DFT results

Crystal; System; Theory; Remark; Result
the reaction SiH4* + F* → SiH3* + HF* on Mo(110) precovered with 10.7 F per nm²; 1.12 nm² cell; harmonic transition-state theory on optB88-vdW//rev-vdW-DF2; "the same calculation in rev-vdW-DF2 missed its lab check on clean surfaces' barriers; the layer rearranges into a higher form than its reference, and a lower one may exist; an adsorbed state may be short-lived; it may split as it lands; the layer has a lower arrangement that the search missed; the barrier may be too high, as the path starts above the reactants' lowest state; only an estimate, as no saddle converged"; "log10 of the forward reaction rate per site in s⁻¹ at unit coverages and 200 °C -4.9; log10 of the forward reaction rate per site in s⁻¹ at unit coverages and 300 °C -1.7; log10 of the forward reaction rate per site in s⁻¹ at unit coverages and 400 °C 0.4"
reaction RuO(MeCp)* → RuO* + (MeCp)* on Ru(0001); -; harmonic transition-state theory on rev-vdW-DF2; "this method missed its lab check on barriers; DFT didn't follow the whole path"; "log10(k_f/s⁻¹) at 200 °C 1.2; log10(k_f/s⁻¹) at 300 °C 3.1; log10(k_f/s⁻¹) at 400 °C 4.5; common logarithm of the rate constant of the back reaction in s⁻¹ per site, at 300 °C and unit coverages 1.2"
the reaction RhCl(PF3)2* → RhCl(PF3)* + PF3* on Rh(111) precovered with 5.1 H per nm²; 1.57 nm² cell; harmonic transition-state theory on rev-vdW-DF2; "this method missed its lab check on clean surfaces' barriers; it may split as it lands; may be too fast, as any rise to the separated fragments isn't counted"; "log10(k_f/s⁻¹) at 200 °C 9.9; log10(k_f/s⁻¹) at 300 °C 10.4; log10(k_f/s⁻¹) at 400 °C 10.8"
the reaction CH3OH* → CH2OH* + H* on Ir(111) precovered with 3.9 F per nm²; 1.03 nm² cell; harmonic transition-state theory on rev-vdW-DF2; this method missed its lab check on clean surfaces' barriers; "log10(k_f/s⁻¹) at 200 °C 5.2; log10(k_f/s⁻¹) at 300 °C 6.5; log10(k_f/s⁻¹) at 400 °C 7.4; common logarithm of the rate constant of the back reaction in s⁻¹ per site, at 300 °C and unit coverages 5.8"